Task: estimate the PET-OMAD-S (machine-learned potential) result for Br4 Cs1 I2 Rb1 Sn1 (I-4m2).
Answer: volume 37.1 Å³/atom

Task: estimate the rSCAN result for a (11-20)-oriented surface of Ag1 Au1 S1 Se1 (R3m) (6.0 Å thick film) (remark: doubtful: it includes the strain energy of another functional's geometry).
Answer: surface energy 0.12 J/m2

Q: What does PBEsol give for a (111)-oriented surface of Cu3Au-type Ni<sub>3</sub>Mn (8.1 Å thick film)?
A: The work function is 4.95 eV.

Task: estimate the PBEsol result for the (010) surface of Zr2Ti2NbN5 (Immm) (4.4 Å film).
Answer: calculated band gap 0.00 eV

Q: What does PBEsol give for Al3 Ni1 Ru1 (I4mm)?
A: The bulk modulus is 170 GPa.

Q: What does PBEsol give for ordered Na<sub>0.5</sub>Li<sub>0.5</sub>GaTe<sub>2</sub> (I-4)?
A: The volume is 31.7 Å³/atom.

Q: What does PBEsol give for a Ta substitutional on Ti in Al1 Si3 Ti4 (I4/mmm) (with 6.25% tantalum)?
A: The lattice constant a is 5.463 Å, the lattice constant c is 7.745 Å, the mean distance from the doped site to its 12 nearest neighbours is 2.747 Å and the change in volume per atom is 0.425 %.

Task: estimate the r²SCAN result for a (101)-oriented surface of β-molybdenum digermanide (6.2 Å thick film) (remark: doubtful: it includes the strain energy of another functional's geometry).
Answer: surface energy 1.73 J/m2

Q: What does PBE give for a (001)-oriented surface of N3 Sc2 Y1 (Cmcm) (9.3 Å thick film)?
A: The surface energy is 0.96 J/m2.

Q: What does PET-MAD-S 1.6 (machine-learned potential) give for ordered Mg<sub>0.25</sub>Zn<sub>0.75</sub>Sn<sub>0.5</sub>Si<sub>0.5</sub>N<sub>2</sub> (C2)?
A: The energy of formation is -0.63 eV/atom.

Task: estimate the LDA result for B1 Nb1 O4 (I4<sub>1</sub>/amd).
Answer: calculated smallest direct gap 2.891 eV

Q: What does EAM (force field) give for a (10-10)-oriented surface of hcp rhenium (11.9 Å thick film)?
A: The surface energy is 2.43 J/m2.

Task: estimate the PBE+D3(BJ) result for a (110)-oriented surface of cubic aluminum antimonide (4.4 Å thick film).
Answer: ionization energy 4.94 eV
In the lab, it shows an ionisation energy of 5.22 eV (single crystal, (110) face, 2e+17 carriers per cm³, 300 K, p-type, photoemission threshold).

Task: estimate the PBEsol result for a sheet of Ti3GeS4Se4.
Answer: mean distance to the nearest neighbour 2.424 Å, height between the outermost atoms 3.012 Å, lattice constant a 6.939 Å, mean distance from Ti to its 6 nearest neighbours 2.479 Å and mean distance from Ge to its 6 nearest neighbours 2.497 Å

Q: What does PBE give for SnGeSb2Te5 (Cm) (remark: doubtful: it includes the strain energy of another functional's geometry)?
A: The energy of formation is -0.10 eV/atom.

Q: What does PBE give for a S substitutional on N (next to 3 Zr) in N8 Si3 Zr3 (R3) (with 6.25% sulfur) (remark: doubtful: the moment doesn't fit the electron count, so bands are partly filled on this k-mesh)?
A: The calculated widest gap near the Fermi level is 1.987 eV and the calculated gap between filled and empty levels is 0.000 eV.